RPBE//r2SCAN+rVV10 gives the etch step *ZrBr2 + HBr(g) → *ZrBr2-Br + H (on 1 O), where Br is shared with Zr (HBr splitting its H-Br bond; once the site has reacted with 2 HBr) on pristine (001) facet of monoclinic-phase ZrO₂ (1.07 nm² supercell) (remark: not checked against measurements; a barrierless path may exist; the molecule first splits at other atoms; the product isn't quite the equation's; the saddle may be that of another motion; the surface is metastable, as it has a lower form) a reverse barrier (from an intermediate) of 0.35 eV. rev-vdW-DF2//r2SCAN+rVV10 gives the reaction N2H4(g) → NH2* + NH2* (dissociative adsorption; NH2 goes to the Al atom and NH2 to the N atom) at two bonded surface atoms (bare Al and bare N) on clean (101̄0) face of AlN (surface cell area 1.23 nm²) (remark: r2SCAN+rVV10 missed its lab check on barriers; a lower path may exist; a spin crossing wasn't calculated; one fragment hasn't reached its own site; other bonds change too) a reverse barrier of 1.15 eV. rev-vdW-DF2//r2SCAN+rVV10 predicts that the ligand transfer O* + BBr3 → O-BBr2* + Br*, which hands Br to a top Hf atom (originally bonded to 6 O) on clean (1̄11)-oriented slab of monoclinic HfO₂ (surface unit cell of 1.31 nm²) (remark: not checked against measurements; a higher saddle may lie on the way; the saddle covers only part of the step) has a reverse barrier of 0.26 eV. r2SCAN meta-GGA gives a regular O atom near the interface of Al2O3 on As-terminated In0.5Ga0.5As(001) (1.5 Å into the amorphous Al2O3 from interface 1, the upper As-terminated (001) face of In0.5Ga0.5As against Al2O3, total charge +1, reaction: H in a bond of the channel → H on the interface's O) (remark: one path at one site in one model; an end point may not be fully relaxed; more than one step, with one saddle converged; not checked against measurements) a reverse barrier of 0.88 eV. LC-ωPBE gives a Si dangling bond (backed by two O and one Si) near the interface of SiO2 on Si(111) (1.4 Å into the amorphous SiO2 from interface 1, total charge 0, reaction: Si• + NH3 → Si-NH2 + H) (remark: one path at one site in one model; the bonds that change differ from those named; the released atom ends up bonded, not free; only one step of a longer route, starting from an intermediate; not checked against measurements) a reverse barrier of 0.48 eV. rev-vdW-DF2//r2SCAN+rVV10 predicts that the reaction O-Zr(NMe2)3* + H2O → O-Zr(NMe2)2(OH)* + HNMe2 (co-reactant's ligand exchange; following O-H* + Zr(NMe2)4 → O-Zr(NMe2)3* + HNMe2; the grafted Zr is bonded to two O and one OH of the surface) on amorphous Ta₂O₅ with 4.7 OH groups per square nanometer (surface cell area 1.27 nm²) (remark: r2SCAN+rVV10 missed its lab check on barriers; a higher saddle may lie on the way; one patch of a glass that a learned potential made; other bonds change too; the reference surface relaxed to a lower form; the starting fragment isn't quite the equation's) has a reverse barrier (from the adsorbed products) of 1.71 eV and an overall barrier (largest rise from any state to a later one, desorption included) of 0.81 eV. HSE06-D3(BJ)//r2SCAN+rVV10 predicts that the ligand transfer O* + BF3 → O-BF2* + F*, which hands F to a top Al atom (originally bonded to 3 O) on clean α-Al₂O₃(0001) surface (surface unit cell of 1.37 nm²) (remark: not checked against measurements; other bonds change too) has a reverse barrier of 0.80 eV. RPBE//r2SCAN+rVV10 predicts that the etch step *PH2 + *PH → *P + PH3(g) (PH3 forming from PH2 and a neighbouring PH; once the site has reacted with 3 HF) on InP (110) surface, no adsorbates (surface unit cell of 1.47 nm²) (remark: not checked against measurements; a higher saddle may lie on the way; the initial surface may have a lower form; the reference surface relaxed to a lower form; the saddle covers only a later part of the step; the saddle covers only part of the step) has a reverse barrier (from the adsorbed products) of 0.37 eV. ωB97M-V//r2SCAN+rVV10 predicts that the etch step *Ga + *OH + HF(g) + HF(g) → *Ga-F + HF(g) + H2O(g) (HF turning OH into H2O, with a second HF as the proton's relay) on GaN(0001) with a mixed termination of 75% Ga–OH and 25% Ga–H₂O (surface unit cell of 1.05 nm²) (remark: not checked against measurements; a higher saddle may lie on the way; the polar slab has an unscreened field; the saddle covers only a later part of the step; the saddle covers only part of the step; the saddle may be that of another motion; the surface is metastable, as it has a lower form) has a reverse barrier (from an intermediate) of 0.44 eV. HISS gives a regular Si-O bond near the interface of Si₄O₅N₂ on Si(001) (1.4 Å into the amorphous Si4O5N2 from interface 1, total charge 0, reaction: among the atoms of Si-O + H2, a step that breaks H-H and forms Si-H and O-H) (remark: one path at one site in one model; a more direct path may be much lower; the products have a lower arrangement; not checked against measurements) a reverse barrier of 1.35 eV. r2SCAN+rVV10 predicts that the reaction O-In(NMe2)2* + NH3 → O-In(NH2)(NMe2)* + HNMe2 (co-reactant's ligand exchange; following O-H* + In(NMe2)3 → O-In(NMe2)2* + HNMe2; the grafted In is bonded to one O and one OH of the surface) on SiO₂(101) (α-cristobalite, 4.9 single silanols/nm²) (1.63 nm² surface cell) (remark: this method missed its lab check on barriers; a barrierless path may exist; a higher saddle may lie on the way; a lower path may exist; the saddle covers only a later part of the step; the saddle covers only part of the step; the starting surface has a lower form) has a reverse barrier (from the adsorbed products) of 0.08 eV. r2SCAN+rVV10 gives the etch step I(g) → I (on its neighbour Si and a further Si), with the surface's Si-Si parted (the first reaction of I• near the Si-Si back bond of (*Si)2(*SiH)SiI) on Si(100)(2×1)-H, one H atop each dimer atom (surface unit cell of 1.18 nm²) (remark: this method missed its lab check on barriers; a barrierless path may exist; a lower path may exist; another bond may react more easily; semilocal DFT tends to lower or remove radicals' barriers; the saddle may be that of another motion) a reverse barrier of 0.18 eV.